Computed values

| formula | symmetry | system | theory | remark | result |
|---|---|---|---|---|---|
| ZnAgCuSiSe₄ | I4̄ | - | DFT-PBEsol | - | lowest optical phonon frequency at Γ (imaginary shown as negative) 44.42 cm-1 |
| VAl₂Ga₃Fe₆ | Immm | - | DFT-r2SCAN | doubtful: it relaxed to a cell whose proportions differ from the given one's by over 8% | ΔHf -0.06 eV per atom |
| Si2TeS3 | C2 | - | PET-MAD-S 1.6 (machine-learned potential) | - | polycrystalline shear modulus in the Voigt-Reuss-Hill approximation 18.29 GPa; polycrystalline Young's modulus (Hill) 44.97 GPa; highest zone-center phonon frequency of the computed cell 514.3 cm-1; enthalpy of mixing ΔH_mix from the I4̄2d end members SiS₂ and SiTe₂ 30.34 meV/atom; Poisson's ratio from the Hill-averaged bulk and shear moduli 0.230; longitudinal wave velocity of the polycrystalline aggregate 4.143 km/s |
| HgLiKF₆ | P312 | - | TPSS | - | D(E) averaged from about 0.2 eV below to about 0.2 eV above EF 1.130 states/eV per atom |
| Mo₃NbW | R3m | - | DFT-PBEsol | without LO-TO splitting | maximum zone-center phonon frequency (no LO-TO splitting) 252 cm-1 |
| Zn₂ZrAg | P4/mmm | - | DFT-PBEsol | - | elastic stiffness coefficient c13 105.7 GPa; elastic stiffness coefficient c33 129.3 GPa; elastic stiffness coefficient c44 75.80 GPa; unscreened plasma energy averaged over polarisation directions 5.977 eV; in-plane Drude plasma frequency 6.044 eV; Drude plasma frequency for light polarized along c 5.840 eV |
| RhLiNa₂H₆ | Fm3̄m | - | r2SCAN+D3(BJ)-ATM | - | ΔHf -0.46 eV per atom |
| Cu₂Rh₄Zr₅Hf | I4mm | - | vdW-DF-cx | - | D(E) averaged from about 0.4 eV below to about 0.4 eV above EF 0.860 states/eV per atom |
| zinc-blende AlN | - | -1.5% uniaxial strain parallel to [111] | DFT-PBEsol | - | E_strained − E_unstrained 3.152 meV/atom; uniaxial stress (tension positive) -6.295 GPa |
| Zn₃CdSe₂Te₂ | Cm | - | DFT-PBEsol | - | effective mass of electrons 0.08 m0 |
| Fr2MoCuI6 | Fm-3m | - | PBE0 | not the ground state; doubtful: the step to a band edge, which was taken from another method's bands, may not hold here | computed energy band gap 2.12 eV |
| Cu₃PSSe₃ | Cm | - | TASK | - | harmonic average of the effective mass of holes over crystal directions 0.345 m0 |
| MgHgTe2 | I-42d | at 3 GPa | DFT-PBEsol | - | lowest optical phonon frequency at Γ (imaginary shown as negative) 13.17 cm-1 |
| SnTiTe₄ | P3m1 | constrained to the ZrSnTe₄ lattice | HSE06+D3(BJ) | - | D(E) averaged from about 0.2 eV below to about 0.2 eV above EF 0.264 states/eV per atom |
| CaV2O6 | C2/m | +1% uniaxial strain along [001] | vdW-DF2 | - | volume 15.1 Å3/atom |
| RhAgKRbH₆ | P3m1 | - | DFT-r2SCAN | - | ΔHf -0.30 eV per atom |
| H-phase AlTi₂N | - | - | DFT-HSE06 | - | D(E) averaged from about 0.2 eV below to about 0.2 eV above EF 0.364 states/eV per atom |
| ZnRhHf₂ | P4/mmm | - | DFT-HSE06 | doubtful: it includes the strain energy of another functional's geometry | ΔHf -0.57 eV per atom |
| SnPd₂Ag | P4mm | - | SCAN | doubtful | mean Fermi speed 5.903 10⁵ m/s |
| Zr₃MgN | Pmmm | pressure: 4 GPa | OFR2 | - | computed energy band gap 0.00 eV |
| WPd2In | P4/mmm | - | DFT-HSE06 | - | B0 188 GPa |
| Al₂Ga₂InSb₅ | Cm | - | DFT-r2SCAN | doubtful | static relative permittivity 14.5 |
| GaCuAg₄As | P4/mmm | - | r2SCAN+SOC | - | computed energy band gap 0.00 eV |
| In₄PN₂Sb | P4̄m2 | - | r2SCAN-L | - | ΔHf 0.05 eV per atom |
| CuRh₂Sc | P4/mmm | - | BEEF-vdW | - | B0 149 GPa |
| InSeF | P6₃mc | - | SCAN | - | computed energy band gap 0.54 eV |
| AlScN2 | C2/m | - | RS-DDH | - | computed energy band gap 1.86 eV |
| Al₅InN₄As₂ | R3 | (0001) plane strained biaxially by +0.8% | PET-OMAD-S (machine-learned potential) | - | volume 16.0 Å3/atom |
| PtNiCr₂N | P4/mmm | - | DFT-HSE06 | - | net magnetization 1.58 Bohr magnetons per atom |
| AsF₄ | P1 | pressure: 1.5 GPa | rVV10 | - | lowest optical phonon frequency at Γ (imaginary shown as negative) 60.74 cm-1 |
| NiCuMoTi₃ | I4/mmm | (110) plane strained biaxially by +2% | DFT-HSE06 | - | volume 14.8 Å3/atom |
| Sn₅S₂Te₃ | Cm | (001) plane strained biaxially by +2% | SevenNet-0 (machine-learned potential) | - | lowest optical phonon frequency at Γ (imaginary shown as negative) 24.94 cm-1 |